First-principles data

the third transition state in the aqueous cleavage of the Si-O bond of Si(OH)2F-OSiH3 (a cluster model of SiO2) by HF, 1 further explicit water, etchant at 1 mol/L, associative path; at this point: Si-O breaks; ωB97M-V/SMD//B3LYP-D4; Si-O Wiberg bond order (bond to the leaving group): 0.19; intrinsic atomic orbital charge on the central Si: 2.02 e; intrinsic atomic orbital charge on the leaving O: -0.88 e
the second intermediate in the aqueous cleavage of the Si-O bond of Si(OH)3-OGe(OH)3 (a cluster model of SiGe's oxide) by HF with HCl, 3 further explicit waters, etchant at 1 mol/L, its parts already together, associative path; at this point: adduct; ωB97M-V/SMD//B3LYP-D4; Si-O Wiberg bond order (bond to the leaving group): 0.38; intrinsic atomic orbital charge on the central Si: 1.94 e; intrinsic atomic orbital charge on the leaving O: -0.81 e; Si-F Wiberg bond order (new bond): 0.53
second intermediate in the aqueous cleavage of the Si-O bond of Si(OSiH3)2(O⁻)-OSiH3 (a cluster model of SiO2 in an alkali) by acid hydrolysis with H3O⁺, 3 further explicit waters, etchant at 1 mol/L, associative path; at this point: adduct; ωB97M-V/SMD//B3LYP-D4; Si-O Wiberg bond order (bond to the leaving group): 0.48; intrinsic atomic orbital charge on the central Si: 1.85 e; intrinsic atomic orbital charge on the leaving O: -0.98 e
transition state 1 of aqueous acid hydrolysis by H₃O⁺ cleaving the Si-O bond of Si(OH)₃-OSiH₃, modelling SiO₂, 6 further explicit waters, etchant at 1 mol/L, associative path; at this point: Si-O forms; ωB97M-V/SMD//B3LYP-D4; Si-O Wiberg bond order (bond to the leaving group): 0.67; intrinsic atomic orbital charge on the central Si: 1.91 e; intrinsic atomic orbital charge on the leaving O: -1.03 e; Si-O Wiberg bond order (forming bond): 0.20